DFT results

crystal, system, method, remark, result
the gas-phase reaction PH2(OiPr) → PH2(OH) + propene, -, CCSD(T)//PBE0-D3(BJ), not checked against measurements, 298 K reaction enthalpy 70.6 kJ/mol
the gas-phase oxidative addition Pt(CH3)2(cod) + CH4 → PtH(CH3)3(cod), "cod: 1,5-cyclooctadiene", PBE0-D3(BJ)//ωB97X-D3(BJ), the same calculation in ωB97M-V missed its lab check on transition metals' reaction enthalpies; the path may end in a higher isomer of the product, ΔHr(T = 298 K) 133.5 kJ/mol
gas-phase reaction Zr(N(CH3)2)4 + cyclo[CH2SiH2CH2SiH2] → Zr(CH2SiH2CH2SiH2N(CH3)2)(N(CH3)2)3, second reactant: a molecular model of a carbosilane ring of two Si; surface modeled: a low-k organosilicate, PW6B95-D3(BJ)//ωB97X-D3(BJ), "not checked against measurements; the new group bends back onto the metal, which a surface may not allow", ΔHr(T = 298 K) -81.4 kJ/mol
vapor-phase SiCl2 insertion into a bond of Al(CH3)3 producing Al(SiCl2CH3)(CH3)2, -, ωB97M-V//ωB97X-D3(BJ), -, ΔHr(T = 298 K) -142.1 kJ/mol; Gibbs free energy change for the reaction at 100 °C and 1 bar -85.0 kJ/mol; Gibbs free energy change for the reaction at 200 °C and 1 bar -69.0 kJ/mol; Gibbs free energy change for the reaction at 300 °C and 1 bar -53.0 kJ/mol; Gibbs free energy change for the reaction at 400 °C and 1 bar -37.1 kJ/mol
the gas-phase reaction BiF3 + H2O → BiF2(OH) + HF, -, r²SCAN-D4//PBE0-D3(BJ), not checked against measurements, 298 K reaction enthalpy 29.9 kJ/mol
gas-phase reaction CH2CHCHCH2 → CH2CHCCH2 + H, -, ωB97M(2)//PBE0-D3(BJ), -, ΔHr(T = 298 K) 422.4 kJ/mol
vapor-phase SiH2 insertion into a bond of MoCl5 producing Mo(SiH2Cl)Cl4, -, ωB97M-V//ωB97X-D3(BJ), this method missed its lab check on transition metals' reaction enthalpies, ΔHr(T = 298 K) -294.5 kJ/mol; Gibbs free energy change for the reaction at 100 °C and 1 bar -233.9 kJ/mol; Gibbs free energy change for the reaction at 200 °C and 1 bar -217.3 kJ/mol; Gibbs free energy change for the reaction at 300 °C and 1 bar -200.9 kJ/mol; Gibbs free energy change for the reaction at 400 °C and 1 bar -184.6 kJ/mol
reaction of SiH3N(CH3)2 with HI to form SiH3I and HN(CH3)2 in the gas phase, -, PBE0-D3(BJ)//ωB97X-D3(BJ), -, ΔHr(T = 298 K) -34.3 kJ/mol
gas-phase reaction W((CH3)3CN)2(N(CH3)2)2 → WH((CH3)3CN)2(N(CH3)2) + CH3NCH2, -, r²SCAN-D4//PBE0-D3(BJ), not checked against measurements, ΔHr(T = 298 K) 163.9 kJ/mol
Nb(CH3)3Cl2 + AlCl3 → Nb(CH3)2Cl3 + Al(CH3)Cl2 (gas-phase ligand exchange), -, CCSD(T)//ωB97X-D3(BJ), not checked against measurements, ΔHr(T = 298 K) -10.6 kJ/mol
the gas-phase reaction Ir(acac)(chd) + H2 → IrH(chd) + Hacac, "acac: acetylacetonato, chd: 1,3-cyclohexadiene", CCSD(T)//PBE0-D3(BJ), not checked against measurements, 298 K reaction enthalpy 163.1 kJ/mol
gas-phase reaction MoOF4 + Si(NH2)(OSiH3)3 → MoO(NHSi(OSiH3)3)F3 + HF, second reactant: a molecular model of an amino group on oxide; surface modeled: silicon oxynitride, r²SCAN-D4//ωB97X-D3(BJ), "not checked against measurements; the new group bends back onto the metal, which a surface may not allow", ΔHr(T = 298 K) 24.0 kJ/mol
the gas-phase reaction MoHF4 → MoF3 + HF, -, r²SCAN-D4//PBE0-D3(BJ), not checked against measurements, 298 K reaction enthalpy 95.8 kJ/mol
the gas-phase ligand exchange Hf(N(CH3)2)4 + AlH3 → HfH(N(CH3)2)3 + AlH2(N(CH3)2), -, PBE0-D3(BJ)//ωB97X-D3(BJ), not checked against measurements, ΔHr(T = 298 K) -3.6 kJ/mol
gas-phase reaction Al(dmap)(CH3)2 → Al(CH3N(CH3)CHCH(CH3)O)(CH3) + CH4, dmap: 1-dimethylamino-2-propoxide, r²SCAN+rVV10//PBE0-D3(BJ), not checked against measurements, ΔHr(T = 298 K) 160.3 kJ/mol
gas-phase reaction CHCF → CCF + H, -, r²SCAN-D4//PBE0-D3(BJ), -, ΔHr(T = 298 K) 534.1 kJ/mol